Computed values

With DFT (r2SCAN), we obtain for O6Sr3Te [P21/c] a mass density of 5.42 g/cm^3, a formation energy ΔEcp relative to the most competing phases of 6 meV per atom and a cohesive energy per atom of 5.02 eV atom⁻¹.

Calculations on Ca2F2S [P-3m1] with r2SCAN+rVV10 yield a mass density of 2.92 g/cm^3, a formation energy ΔEcp relative to the most competing phases of 37 meV per atom and a cohesive energy per atom of 5.39 eV atom⁻¹.

Calculations on AuTl2 [I4/mcm] with DFT (r2SCAN) yield a mass density of 13.10 g/cm^3, a formation energy ΔEcp relative to the most competing phases of 21 meV per atom, a cohesive energy per atom of 2.57 eV atom⁻¹ and an electronic density of states at the Fermi level N(EF) of 0.34 per eV per atom.

With DFT (r2SCAN), we obtain for CN3Sc8 [R-3m] a mass density of 3.50 g/cm^3, a formation energy ΔEcp relative to the most competing phases of 25 meV per atom, a cohesive energy per atom of 5.74 eV atom⁻¹ and an electronic density of states at the Fermi level N(EF) of 0.59 per eV per atom.

Calculations on Li2AcPd3 [P6/mmm] with DFT (r2SCAN) yield a mass density of 8.71 g/cm^3, a formation energy ΔEcp relative to the most competing phases of -14 meV per atom, a cohesive energy per atom of 3.77 eV atom⁻¹ and an electronic density of states at the Fermi level N(EF) of 0.41 per eV per atom.

Calculations on AlIn2N3 [Cmc21] with r2SCAN+rVV10 yield a mass density of 6.12 g/cm^3, a formation energy ΔEcp relative to the most competing phases of 8 meV per atom and a cohesive energy per atom of 4.56 eV atom⁻¹.

With DFT (r2SCAN), we obtain for Cu2GaInTe4 [I-4] a mass density of 5.92 g/cm^3, a formation energy ΔEcp relative to the most competing phases of 4 meV per atom and a cohesive energy per atom of 3.11 eV atom⁻¹.

Measurements on YBiTe3 (Bi2Te2S type, R-3m) find a density of 6.78 g/cm³ (directly measured density). Calculations on YBiTe3 [R3m] with r2SCAN+D4 yield a mass density of 6.48 g/cm^3 and a formation energy ΔEcp relative to the most competing phases of 27 meV per atom.

In the lab, ZnSiAs2 (I-42d) shows a density of 4.7 g/cm³ (chalcopyrite). Calculations on chalcopyrite ZnSiAs2 [I-42d] with r2SCAN+rVV10 yield a mass density of 4.75 g/cm^3, a formation energy ΔEcp relative to the most competing phases of -111 meV per atom and a cohesive energy per atom of 3.42 eV atom⁻¹.

Calculations on K2HfO3 [Pnma] with DFT-PBEsol yield a mass density of 4.85 g/cm^3 and a formation energy ΔEcp relative to the most competing phases of -24 meV per atom.

With DFT (r2SCAN), we obtain for HfIr2Si [Pnma] a mass density of 15.97 g/cm^3, a formation energy ΔEcp relative to the most competing phases of 38 meV per atom, a cohesive energy per atom of 7.30 eV atom⁻¹ and an electronic density of states at the Fermi level N(EF) of 0.54 per eV per atom.

With DFT (r2SCAN), we obtain for MgS2Zn [I-42d] a mass density of 3.03 g/cm^3, a formation energy ΔEcp relative to the most competing phases of 27 meV per atom and a cohesive energy per atom of 3.58 eV atom⁻¹.

With DFT (r2SCAN), we obtain for zinc blende GeSn a mass density of 5.52 g/cm^3, a formation energy ΔEcp relative to the most competing phases of 30 meV per atom, a cohesive energy per atom of 3.54 eV atom⁻¹ and an electronic density of states at the Fermi level N(EF) of 0.00 per eV per atom.

Calculations on TaFeSi [Pnma] with DFT (r2SCAN) yield a mass density of 10.77 g/cm^3, a formation energy ΔEcp relative to the most competing phases of -64 meV per atom, a cohesive energy per atom of 6.27 eV atom⁻¹ and an electronic density of states at the Fermi level N(EF) of 0.57 per eV per atom.

Calculations on HfRb2S3 [Pnma] with DFT (r2SCAN) yield a mass density of 3.99 g/cm^3, a formation energy ΔEcp relative to the most competing phases of -70 meV per atom and a cohesive energy per atom of 4.52 eV atom⁻¹.

Calculations on Ag3Zr2 [P4/nmm] with DFT (r2SCAN) yield a mass density of 8.69 g/cm^3, a formation energy ΔEcp relative to the most competing phases of 15 meV per atom, a cohesive energy per atom of 4.08 eV atom⁻¹ and an electronic density of states at the Fermi level N(EF) of 0.31 per eV per atom.

Calculations on HfN2Zr [P4/mmm] with DFT (r2SCAN) yield a mass density of 10.46 g/cm^3, a formation energy ΔEcp relative to the most competing phases of 64 meV per atom, a cohesive energy per atom of 7.31 eV atom⁻¹ and an electronic density of states at the Fermi level N(EF) of 0.31 per eV per atom.

Calculations on Cs2GeO2Se [Pbcm] with r2SCAN+rVV10 yield a mass density of 4.60 g/cm^3, a formation energy ΔEcp relative to the most competing phases of 119 meV per atom and a cohesive energy per atom of 3.91 eV atom⁻¹.

Calculations on BaCu2O2 [I41/amd] with DFT (r2SCAN) yield a mass density of 5.98 g/cm^3, a formation energy ΔEcp relative to the most competing phases of -4 meV per atom and a cohesive energy per atom of 4.60 eV atom⁻¹.

Calculations on C2V5 [C2/c] with DFT (r2SCAN) yield a mass density of 6.25 g/cm^3, a formation energy ΔEcp relative to the most competing phases of 42 meV per atom, a cohesive energy per atom of 5.96 eV atom⁻¹ and an electronic density of states at the Fermi level N(EF) of 0.39 per eV per atom.

With DFT (r2SCAN), we obtain for CoCuSc2Sn2 [P3m1] a mass density of 6.60 g/cm^3, a formation energy ΔEcp relative to the most competing phases of 41 meV per atom, a cohesive energy per atom of 4.37 eV atom⁻¹ and an electronic density of states at the Fermi level N(EF) of 0.46 per eV per atom.

Calculations on As2Ca4O [I-42d] with r2SCAN+rVV10 yield a mass density of 2.73 g/cm^3, a formation energy ΔEcp relative to the most competing phases of 209 meV per atom and a cohesive energy per atom of 4.32 eV atom⁻¹.

Calculations on Hf2Mn3Ni [R-3m] with DFT (r2SCAN) yield a mass density of 10.40 g/cm^3, a formation energy ΔEcp relative to the most competing phases of 14 meV per atom, a cohesive energy per atom of 4.79 eV atom⁻¹ and an electronic density of states at the Fermi level N(EF) of 0.66 per eV per atom.

With DFT (r2SCAN), we obtain for Ta8Sn [R-3] a mass density of 15.70 g/cm^3, a formation energy ΔEcp relative to the most competing phases of 64 meV per atom, a cohesive energy per atom of 7.45 eV atom⁻¹ and an electronic density of states at the Fermi level N(EF) of 1.24 per eV per atom.